## monoclinic Ni3Se4, selenium-site chlorine (4-fold site), 1 of 16 replaced
PBEsol results
ΔE_sub: 0.06 eV

## YScCl6 (yttrium scandium chloride) in R3, sheet, 2 ML
PET-OMAD-S+D3(BJ) (machine-learned potential) results
cleavage energy Ecl: 0.26 J m⁻²

## SnSi3Ge4 in P-43m, neutral Sn vacancy, 32-atom cell, from the pure elements
r²SCAN results
formation energy: 2.91 eV

## Mg2Sn intermetallic in P-62m, neutral magnesium vacancy (next to 6 Mg and 6 Sn), supercell of 36 atoms
r²SCAN results
near-Fermi-level density of states (DOS, window half-width ≈ 0.4 eV): 0.409 states/eV per atom

## PtSi (platinum silicide), (010) film, thickness t ≈ 7 Å
r²SCAN results
electron work function: 4.94 eV

## Al3PSb2 in Cm, phosphorus-site germanium, 1 of 5 replaced
PW91 results
remark: doubtful: it includes the strain energy of another functional's geometry
ΔE_sub: 1.64 eV

## Sn3MgO4 (tin magnesium oxide) in P-1
LDA+U results
electron band mass: 0.48 mₑ

## BaSrIn2O5 (barium strontium indium oxide) in Cc, barium-site lead, 1 of 4 replaced
PBE results
remark: doubtful
ΔE_sub: 3.76 eV

## La2MnGa6 in Fm-3m, (111) surface, 5.1 Å film
PBEsol results
electron work function: 3.45 eV

## In2Al2P2AsSb in Pmm2
LDA results
E_form: -0.29 eV atom⁻¹

## Ag3O4 (silver oxide) in P21/c, (010) slab, slab thickness = 9.2 Å
PBEsol results
calculated bandgap energy: 0.00 eV

## HfZrTi2S8 in Pm, Ta substituting for Ti (site 1 of 2), 1 in 4
PBEsol results
a-axis length: 6.410 Å
b-axis lattice constant: 3.629 Å
lattice parameter c: 9.890 Å
average distance from the dopant site to its 7 nearest neighbors: 2.513 Å
relative change in mean atomic volume: 0.079 %

## Fe2Ni intermetallic in Cmme, (110) slab, slab thickness = 3.5 Å
LDA results
magnetic moment per atom: 2.04 μ_B/atom

## InGaO3 (indium gallium oxide) in Cm, neutral indium vacancy (4-fold site), supercell of 30 atoms
PBEsol results
total magnetic moment per cell: 3 μ_B
highest spin moment of any atom: 0.728 μ_B

## GaAlN2 (gallium aluminum nitride) in R3m, (11-20) slab, slab thickness = 6.3 Å
PBE+D4 results
remark: doubtful: it includes the strain energy of another functional's geometry
specific surface energy: 2.45 J m⁻²

## TaS2 (tantalum sulfide), neutral sulfur vacancy in a sheet, tantalum-rich, 36 atoms/cell
PBEsol results
formation energy: 0.45 eV